Crystal & Symmetry & Functional & Remark & Result \\
\hline
Ba4P2O & No. 64 & r2SCAN with spin–orbit coupling & The undoped crystal's own electrons and holes change the coefficient by 10 μV/K or more up to 10¹⁸ per cm³ at 900 K, and the second set's often at heavier doping and lower temperature too. Those values hang on the gap, and on giving electrons and holes the same relaxation time. r2SCAN usually makes a gap too narrow. HSE06 gives these bands a gap of 1.58 eV & undoped thermopower S at 600 K with relaxation time inversely proportional to the DOS -1015 μV/K \\
Sr6SbP3 & No. 11 & r2SCAN with spin–orbit coupling & The undoped crystal's own electrons and holes change the coefficient by 10 μV/K or more up to 10¹⁸ per cm³ at 900 K, and the second set's often at heavier doping and lower temperature too. Those values hang on the gap, and on giving electrons and holes the same relaxation time. r2SCAN usually makes a gap too narrow. HSE06 gives these bands a gap of 1.28 eV & undoped thermopower S at 600 K with relaxation time inversely proportional to the DOS -244 μV/K; undoped thermopower S at 900 K with relaxation time inversely proportional to the DOS 202 μV/K \\
Ti2CS & P63/mmc & r2SCAN with spin–orbit coupling & The undoped crystal's own electrons and holes change the coefficient by 10 μV/K or more up to 10²¹ per cm³ at 300 K, up to 10²¹ at 600 K and up to 10²¹ at 900 K, and the second set's often at heavier doping and lower temperature too. Those values hang on the overlap, and on giving electrons and holes the same relaxation time. r2SCAN can close a real gap & undoped thermopower S at 300 K with relaxation time inversely proportional to the DOS -2 μV/K; undoped thermopower S at 600 K with relaxation time inversely proportional to the DOS -2 μV/K; undoped thermopower S at 900 K with relaxation time inversely proportional to the DOS 0 μV/K \\
CaAl2Si2-type BaCd2As2 & No. 164 & HSE06 with spin–orbit coupling & - & undoped thermopower S at 600 K with relaxation time inversely proportional to the DOS -644 μV/K; undoped thermopower S at 900 K with relaxation time inversely proportional to the DOS -446 μV/K \\